Experiment gives LiInSe2 (Pna21) a density of 4.47 g/cm³ (orthorhombic). At the r2SCAN+rVV10 level, LISe in Pna21 shows a density of 4.48 g/cm³, an energy above competing phases of -54 meV/atom and a cohesive energy of 3.44 eV/atom.

According to DFT (PBEsol), Au3Ca3In(100) surface in Pnma has a surface energy of 0.8 J/m2.

At the DFT (r2SCAN) level, Fe12Tc in R-3 shows a largest atomic moment of 2.81 μB, a magnetisation of 2.34 T, a size of the spin polarisation at Fermi level of 29 % and a lead of parallel spins over the best other order of 132 meV per magnetic atom.

According to DFT (r2SCAN), ZrAl3-type MnPd3 has a shear modulus of 55 GPa and a Young's modulus of 149 GPa.

At the DFT (r2SCAN) level, Nd2OsSi2 in C2/m shows an energy of formation of -0.8 eV/atom.

According to the study of doping limits (r2SCAN, against HSE06's band edges), In8O19Ra8 in Cm has a n-type doping limit below the conduction-band bottom of 0.22 eV and a p-type doping limit above the valence-band top of 1.30 eV.

According to r2SCANh, zinc-blende Ge0.5Si0.5 has an energy of formation of 0.0 eV/atom.

At the DFT (r2SCAN) level, interstitial Cl in Hf2V2C3 in C2/m shows a binding energy of one added Cl atom of -1.99 eV, a volume that one added Cl atom takes up of 14.4 Å³ and a change of the cell's net moment with one Cl atom added of 0.00 μB.

At the r2SCAN+rVV10 level, Ni2S6Ta9 in P-62m shows a net moment of 0.0 μB/atom.

According to DFT (r2SCAN), NiRe2Ti3 in P4/mmm has an energy of formation of -0.5 eV/atom.

At the RPBE level, NiAs-type platinum monobismuthide(10-10) surface shows an adsorption energy of H by RPBE of -0.32 eV.

According to r2SCANh, Cu7Ge8N8O8Tl in Cm has a calculated band gap with spin-orbit coupling of 2.32 eV and a density of 5.59 g/cm³.

According to DFT (r2SCAN), NiPd5 in P4/mmm has an elongation of the equilibrium shape of 1, a flatness of the equilibrium shape of 1.04, a mean surface energy of the equilibrium shape of 1.641 J/m², a formation energy of a 5 nm particle of 0.175 eV per atom and a sphericity of the equilibrium shape of 0.93.

According to DFT (r2SCAN), MgO4Pu in Cmmm has a calculated least direct gap of 0.68 eV.

According to DD-r2SCANH with spin-orbit coupling, ordered Cd0.25Zn0.75Te in I-42m has a calculated band gap of 2.0 eV.

According to DFT (r2SCAN), BHfN4Ti4 in I4/m has a volume of 10 Å³/atom.